Computed values

rutile TiO2 supercell (8 formula units) with 1 Sc and 1 P substituting for Ti atoms, lowest-energy arrangement identified, zero stress, space group Cm (No. 8), axes of the ideal rutile cell with a ≤ b by DFT-LDA (remark: not checked against measurements; undoped rutile TiO2 comes out much too soft; includes local shifts around the defects) => mean polar displacement of Ti along a 0.020 Å, mean polar displacement of Ti along b 0.020 Å, mean polar displacement of Ti along c 0.030 Å
amorphous InGaZnO_x (In/Ga/Zn molar ratio 3/1/1), In atom (bonded to 6 O at 2.07 to 2.29 Å), quenched structure 1, no defects by r2SCAN with semicore states (remark: such values missed their lab check, which had only other elements; a learned potential made the glass) => quadrupole coupling C_Q of ¹¹⁵In 142 MHz
Mg5 Tl2 [Ibam, no. 72], r2SCAN-optimized geometry with lattice parameters c < a < b by r2SCAN+SOC + Boltzmann transport with a constant mean free path (remark: the same calculation in r2SCAN missed its lab check) => ordinary weak-field Hall coefficient at 295 K (negative if electron-like) (field along a) -3.27 ×10⁻¹⁰ m³/C, ordinary weak-field Hall coefficient at 295 K (negative if electron-like) (field along b) -4.14 ×10⁻¹⁰ m³/C, ordinary weak-field Hall coefficient at 295 K (negative if electron-like) (field along c) 0.859 ×10⁻¹⁰ m³/C, ordinary weak-field Hall coefficient at 295 K (negative if electron-like) (averaged over directions) -2.18 ×10⁻¹⁰ m³/C
the aqueous cleavage of the Ge-Ge bond of Ge(OGeH3)3-GeH3 (a cluster model of germanium under its native oxide) by water, 3 further explicit waters, in pure water, associative path by r2SCAN-D4/SMD//B3LYP-D4 (remark: this method missed its lab check) => Gibbs energy of the reactant complex relative to the separated reactants (25 °C) 7.4 kJ/mol, Gibbs energy of the first intermediate relative to the separated reactants (adduct, 25 °C) 74.3 kJ/mol, Gibbs energy of the second transition state relative to the separated reactants (Ge-Ge breaks, 25 °C) 142.5 kJ/mol, Gibbs energy of the second intermediate relative to the separated reactants (with the bond broken and a new group on the center, 25 °C) 125.8 kJ/mol, Gibbs energy of the third transition state relative to the separated reactants (2 H transfers, 25 °C) 120.4 kJ/mol, Gibbs energy of the product complex relative to the separated reactants (25 °C) 9.3 kJ/mol
CH3CH2CH on the Si-terminated (021) facet of TiSi2 in the C49 structure (axis convention a < c < b) by rev-vdW-DF2 => shortest bond from adsorbate C to surface Si 1.85 Å, shortest bond from adsorbate C to surface Ti 2.23 Å, longest C-H bond length within the adsorbate 1.11 Å, longest C-C bond length within the adsorbate 1.53 Å
polar orthorhombic (Pca2_1) ZrO2, La on 3.12% of cation sites, Gd on 3.12% of cation sites, compensating O vacancies on 1.56% of O sites, cell and ions relaxed to zero stress, single Zr30LaGdO63 SQS cell by r2SCAN+rVV10 (remark: not checked against measurements) => mean optical permittivity 5.01
wurtzite zinc monoxide [P63mc, no. 186], Au substituting for Zn, charge -1, atom: O with 3 Zn at 1.92 to 2.00 Å and 1 Au at 2.06 Å, 2.1 Å from the defect by HSE06 ΔSCF on r2SCAN geometries (remark: such values missed their lab check) => core-level O 1s binding-energy shift (relative to the perfect crystal) -0.47 eV
diamond cubic elemental silicon, complex of O at an interstitial site and F at an interstitial site, charge 0, spin 1/2, about Cs symmetry, nucleus: Si with 4 Si at 2.35 to 2.37 Å, 3.16 Å from the atom with the most spin, mean of 2 alike by r2SCAN on HSE06 geometries (remark: this charge is never the stable one) => net spin on the atom (in its Voronoi cell) 0.025 electrons
elementary step Rh(cyclo[C(CHCH3)CHCHCHCH])(ads) → Rh(ads) + cyclo[C(CHCH3)CHCHCHCH](ads) on the Rh(111) surface by optB88-vdW//rev-vdW-DF2 (remark: the same calculation in rev-vdW-DF2 missed its lab check) => activation barrier from the adsorbed reactant 0.29 eV
the gas-phase oxidative addition Ir(EtCp) + CH4 → IrH(EtCp)(CH3) by PW6B95-D3(BJ)//ωB97X-D3(BJ) (remark: the same calculation in ωB97M-V missed its lab check on activation energies; DFT didn't confirm the whole path; strong spin-orbit coupling is left out) => transition-state enthalpy at 298 K (relative to the separated reactants, triplet path, step 2 of 2) -58.2 kJ/mol
gas-phase reaction SiF3(NEtMe) → SiF2(NEtMe) + F by a collision-limit estimate on PBE0-D3(BJ) (remark: not checked against measurements) => log10 of an upper bound on the high-pressure rate constant in s⁻¹ (200 °C) -54.2, log10 of an upper bound on the high-pressure rate constant in s⁻¹ (300 °C) -41.6, log10 of an upper bound on the high-pressure rate constant in s⁻¹ (400 °C) -32.8
C [Fd-3m], interstitial Ti by DD-RSH-CAM => distance from the Ti atom to its nearest neighbour, C (charge +2) 1.72 Å, distance from the Ti atom to its nearest neighbour, C (charge +1) 1.77 Å, distance from the Ti atom to its nearest neighbour, C (charge 0) 1.79 Å, distance from the Ti atom to its nearest neighbour, C (charge -1) 1.80 Å, distance from the Ti atom to its nearest neighbour, C (charge -2) 1.79 Å